Calculated properties

| compound | space group | case | experiment | method | result |
|---|---|---|---|---|---|
| Co6GaAl5 | Cmmm | (010)-oriented surface, 18.0 Å thick layer | - | LDA | density of states within about 0.2 eV of the Fermi level 0.504 states/eV per atom |
| Co2Pt | C2/m | (100)-oriented surface, 11.6 Å thick layer | - | HSEsol | theoretical band gap 0.0 eV |
| SiO2 | Ibam | Cd substituting for Si (site 2 of 2), 16.7% Cd | undoped SiO2 (phase not stated): band gap 9.0 eV (indirect) | PBEsol | theoretical widest gap near the Fermi level 4.134 eV; theoretical gap between filled and empty levels 0.000 eV |
| GaAl2P3 | C2221 | (110)-oriented surface, 5.2 Å thick layer | - | HISS | electron affinity 3.9 eV |
| CoCu2Al | C2/m | (010)-oriented surface, 4.0 Å thick layer | - | r2SCAN+rVV10 | net moment 0.5 μB/atom |
| Y2Pd4Sn | R-3m | - | - | PET-OMat-S (machine-learned potential) | shear modulus (Hill average) 25.07 GPa; Young's modulus (Hill average) 68.91 GPa; elastic constant C11 154.7 GPa; elastic constant C12 107.4 GPa; elastic constant C13 69.51 GPa; elastic constant C33 88.53 GPa |
| HfZr2TiN4 | P3m1 | tantalum incorporated on the zirconium sublattice (site 2 of 2), substitution level 1/8 | - | PBEsol | density of states within about 0.4 eV of the Fermi level 0.300 states/eV per atom |
| InSbS3 | C2/m | free-standing 2D crystal, 1-layer | - | LDA | ionization energy 5.9 eV |